manganese(II) hexafluorotitanate (MnTiF6) (Fm-3m) by PET-OMat-S (machine-learned potential) => polycrystalline longitudinal sound velocity 5.597 km s⁻¹, vt (polycrystal) 2.082 km s⁻¹, Debye temperature (elastic) 278.1 K
In3Al2P5 (R3m) by DFT (PBEsol) => polycrystalline longitudinal sound velocity 5.582 km s⁻¹, vt (polycrystal) 3.048 km s⁻¹, Debye temperature (elastic) 354.4 K